Computed values

When In₂Zn₂S₅ in R3m is calculated with r2SCAN, the cohesive energy is 3.27 eV per atom.
We ran r2SCAN on hambergite (Be₂BO₄H) and found that its cohesive energy is 5.97 eV per atom.
When lithium strontium aluminum fluoride (LiSrAlF₆) in P-31c is calculated with r2SCAN+rVV10, the cohesive energy is 5.30 eV per atom.
When HfRh in Pm-3m is calculated with r2SCAN+rVV10, the cohesive energy is 7.13 eV per atom.
When perovskite TiYO₃ is calculated with r2SCAN+rVV10, the cohesive energy is 7.16 eV per atom.
When Pb₂NbO₈Se₂Cl in P2₁ is calculated with r2SCAN+rVV10, the cohesive energy is 4.65 eV per atom.
We ran r2SCAN on braunite (Mn₇SiO₁₂) and found that its cohesive energy is 5.29 eV per atom.
We ran r2SCAN on osmium sesquisilicide (Os₂Si₃) in Pbcn and found that its cohesive energy is 6.46 eV per atom.
When Nb5Si3 in I4/mcm is calculated with r2SCAN+rVV10, the cohesive energy is 6.79 eV per atom.
When Ta₄Na₂O₁₁ in R-3c is calculated with r2SCAN, the cohesive energy is 6.83 eV per atom.
We ran r2SCAN on cubic scandium trifluoride and found that its cohesive energy is 5.90 eV per atom. When ScF3 (Pm-3m) is measured, the cohesive energy is 5.86 eV per atom (heats of formation).
When ScSI in Pmmn is calculated with r2SCAN, the cohesive energy is 4.63 eV per atom.
We ran r2SCAN+rVV10 on double perovskite cesium sodium iron chloride in Fm-3m and found that its cohesive energy is 3.47 eV per atom.
We ran RPA on A15 AlMo₃ (on the r2SCAN structure) and found that its cohesive energy is 5.80 eV per atom.
We ran r2SCAN on pyrochlore Os₂KO₆ and found that its cohesive energy is 5.11 eV per atom.
When C15 Co₂Zr is calculated with r2SCAN, the cohesive energy is 5.26 eV per atom.